r²SCAN predicts that a random alloy of Ti0.25V0.75Au4 (I4/m) has a V/N of 17.0 Å^3/atom. r²SCAN predicts that orthorhombic Y2AlGe3 (001) (Pnma) (terminated by Y over Ge) has a surface energy per unit area of 1.00 J/m². HSE gives monoclinic CH3NH3AsO2·H2O (001) (P21) (terminated by H over O, from the bulk band edges) an ionization potential (IP) of 6.06 eV. r2SCAN with HSE06 band edges gives V(Hf) in triclinic Sr4Hf3SnO12 (P-1) (site 1b, x/a = 0, y/b = 0, z/c = 0.5) a number of unpaired electrons per defect of charge -3 of 1 and a number of unpaired electrons per defect of charge -4 of 0.00. r2SCAN+U gives orthorhombic DyMn2O5 (100) (Pbam) (terminated by O over O and Dy, from the bulk band edges) (remark: 4f levels left out) an ionization potential (IP) of 5.79 eV. r2SCAN+rVV10 with HSE06 band edges gives Vac(Cu) in sulvanite-type copper vanadium telluride (defect formation energy minimized over growth conditions) a formation energy with the Fermi level at midgap of 0.51 eV. r2SCAN+rVV10 with HSE06 band edges predicts that Br(Se) in monoclinic BaAsSe3 (P21/c) (Wyckoff position 4e at (0.13, 0.19, 0.95)) (remark: further charges may be stable) has a zero-phonon line energy E_ZPL for capture of an electron by the defect with charge +1 of 1.23 eV, a dFC (electron capture, initial charge state +1) of 0.66 eV, a mean phonon energy ħω for electron capture at q = +1 of 14 meV, a lower bound on the Huang–Rhys factor S for electron capture in charge state +1 of 47.4, a classical activation energy for non-radiative electron capture by a centre of charge +1 of 0.12 eV and a PL peak position for radiative electron capture by the +1 charge state of 0.57 eV. HSE predicts that C(O)-Hf(In) in bixbyite indium(III) oxide (remark: C_O–Hf_In(+7) may not be converged) has a total spin moment for q = +7 of 0 Bohr magnetons. HSE gives Al(Zr)-F(i) in monoclinic zirconium dioxide (remark: Al_Zr–F_i can rearrange into a lower defect; shallow levels aren't counted) a most negative thermodynamically stable charge state of -2 e. HSE gives Mg(Hf)-Si(Hf) in monoclinic ordered Hf0.5Zr0.5O2 (Pc) (ordered alloy phase) (remark: some electrons of Mg_Hf–Si_Hf(-4) may be the host's own; Mg_Hf–Si_Hf(-4) may not be converged) a total spin moment for q = -4 of 0 Bohr magnetons. DD-RSH-CAM gives H(i) in cubic NbRhGe (F-43m) an E(0/1+) - E_VBM of 1.06 eV and a donor ionization energy (0/1+) of 0.00 eV. HSE predicts that Sn(Al) in α-aluminum oxide (remark: shallow levels aren't counted) has a highest stable charge state of 1 e and a most negative thermodynamically stable charge state of -1 e. HSE gives N on S's site in GeSiS4 (I-4) an E(0/1+) - E_VBM of 0.39 eV, a donor ionization energy (0/1+) of 3.19 eV, an acceptor ionization energy (1-/0) of 1.17 eV and an E_CBM - E(1-/0) of 2.41 eV. HSE predicts that zircon-type yttrium arsenate (110) (terminated by 2 O over YAs, from the bulk band edges) has a conduction band minimum below the vacuum level of 3.13 eV. r2SCAN with HSE06 band edges predicts that N(i) in monoclinic La2GaN3 (C2/c) (host decomposition products as atomic reservoirs) (remark: further charges may be stable) has a ΔEf(q = -3) with the Fermi energy at the VBM of 8.83 eV. r²SCAN gives tetragonal Li2LaTa2O7 (103) (I4/mmm) (terminated by half a layer of O over O and Li) a surface energy per unit area of 0.98 J/m². r2SCAN with HSE06 band edges predicts that H(i) in moskvinite KNa2YSi6O15 (defect formation energy minimized over growth conditions) has a ΔEf(q = +1) with the Fermi energy at the VBM of -2.09 eV, a ΔEf(q = 0) with the Fermi energy at the VBM of 3.23 eV and a ΔEf(q = -1) with the Fermi energy at the VBM of 6.98 eV. r2SCAN+rVV10 with HSE06 band edges predicts that Te(i) in cubic ordered Mg0.25Hg0.75Te (P-43m) (defect formation energy minimized over growth conditions) has a formation energy with the Fermi level at midgap of 1.53 eV. r2SCAN with HSE06 band edges gives V(Cs) in orthorhombic Cs(NH3)NH2 (Pnma) (remark: further charges may be stable) an acceptor ionization energy (1-/0) of 1.65 eV and an E_CBM - E(1-/0) of 2.28 eV. r2SCAN+rVV10 gives tetragonal BaMnSbF (101) (P4/nmm) (terminated by Ba over MnF) a local moment on the manganese atoms nearest the surface of 4.21 Bohr magnetons. r2SCAN with HSE06 band edges gives As(Se) in monoclinic FeSbSe (P21/c) (remark: Its formation energy is below zero at every Fermi level, so either the crystal takes up this defect in bulk, or a competing phase that would limit it isn't listed) an acceptor ionization energy (1-/0) of 0.74 eV and an E_CBM - E(1-/0) of 0.43 eV. r2SCAN with HSE06 band edges gives O vacancy in La3YO6 (Ia-3) (in the growth that favours it most) (remark: further charges may be stable) a ΔEf(q = +2) with the Fermi energy at the VBM of -6.32 eV, a ΔEf(q = +1) with the Fermi energy at the VBM of -3.48 eV and a ΔEf(q = 0) with the Fermi energy at the VBM of 0.46 eV. r²SCAN predicts that hexagonal SrAgAs (0001) (P63/mmc) (terminated by half a layer of Sr over AgAs, from the bulk band edges) (remark: The ionisation energy lies outside the usual range, so it may be wrong) has a conduction band minimum below the vacuum level of 1.18 eV. r²SCAN gives rhombohedral Zr2Ru3Sb2 (10-11) (R3m) (terminated by Sb over Ru, Zr, Ru, Sb and Ru and, on the other side, terminated by Zr over Ru, Sb, Ru, Zr and Ru) a mean surface excess energy per unit area of 1.95 J/m² and an average tensile surface stress (τ11 + τ22)/2 of 1.7 N/m. HSE gives Si(Al)-V(As) in zinc-blende aluminum arsenide (remark: Si_Al–v_As can rearrange into a lower defect) a binding energy (EF at the VBM, > 0 is attractive) of -0.75 eV, a binding energy (EF at midgap, > 0 is attractive) of 0.18 eV, a binding energy (EF at the CBM, > 0 is attractive) of 1.19 eV and a binding energy (neutral defects, > 0 is attractive) of 1.56 eV. HSE gives orthorhombic BaBi2O6 (111) (Fddd) (terminated by O over Ba, from the bulk band edges) a conduction band minimum below the vacuum level of 5.14 eV. r²SCAN gives perovskite TbRhO3 (001) (terminated by 2 O over O, from the bulk band edges) (remark: 4f levels left out) an ionization potential (IP) of 4.93 eV. HSE predicts that the (11-3) surface of ZnBeSe2 (Cm) (ending in Se over ZnBeSe, from the bulk band edges) has a conduction band minimum below the vacuum level of 2.84 eV. r²SCAN gives the (310) surface of La2O2(SO4) (C2/c) (ending in O over 4 O) a surface energy per unit area of 0.68 J/m². r2SCAN with HSE06 band edges predicts that antisite copper on the dysprosium sublattice in CuDy3GeSe7 (P63, no. 173) (remark: further charges may be stable) has a number of unpaired non-4f electrons (q = 0) of 0.00, a number of unpaired non-4f electrons (q = -1) of 1 and a number of unpaired non-4f electrons (q = -2) of 0.00. r²SCAN gives an isolated Si solute atom in hexagonal Ta3GaC2 (P63/mmc) (remark: it replaces Ga; with a chemical potential of -0.29 eV for the replaced atom) a dissolution energy from the elemental solute of 0.05 eV. r2SCAN+rVV10 predicts that hexagonal lanthanum(III) bromide (11-20) (terminated by Br over Br) has a computed surface bandgap Eg of 3.48 eV.